DFT results

According to DFT-r2SCAN, Si₃Ge (P-4m2) doped with boron to 7.5×10²⁰ cm⁻³ (2.08% of the silicon sites) (ordered alloy, periodic array of neutral dopants, site beside 4 Si, at the undoped r2SCAN lattice, site symmetry -42m) (remark: not checked against measurements; another form is close in energy, and other methods may prefer it) has a dopant lattice expansion coefficient β = (Δa/a)/N of -6.11 Å^3 and a calculated shift in band-gap energy when only the dopants' lattice strain is included of -0.035 eV.